Simulation summary

| compound | symmetry | system | method | result |
|---|---|---|---|---|
| BaGd | Pm-3m, cubic | -2% equibiaxial strain in (001) | DFT-r2SCAN | net magnetic moment 4.04 μB/atom |
| Cl5Cu6I | Cmmm, orthorhombic | - | DFT-PBEsol | formation energy -0.22 eV/atom |
| Ag6BrClCr2O8 | P4mm, tetragonal | - | DFT (LDA) | volume 14.9 Å³/atom |
| Ag2F8Li3Mn | Cm, monoclinic | - | DFT-r2SCAN | largest spin moment on one atom 3.760 μB |
| As3W2 | C2/m, monoclinic | +1.6% uniaxial strain parallel to [100] | r²SCAN+rVV10 | density of states within about 0.2 eV of the Fermi level 0.354 states/eV per atom |
| Th5Sn3 | P63/mcm | - | PET-OMat-S (machine-learned potential) | lowest optical phonon at the zone centre (negative if imaginary) 37.16 cm⁻¹ |
| hafnium zirconate (HfZrO4) | Pc, monoclinic | -1% equibiaxial strain in (100) | DFT-PBEsol | energy relative to the unstrained cell 2.750 meV/atom; mean in-plane stress, positive in tension -3.804 GPa |
| VSi2 | I4/mmm | on the lattice of MoSi2 | DFT-PBEsol | mean distance to the nearest neighbour 2.577 Å; mean distance from the V site to its 10 nearest neighbours 2.601 Å |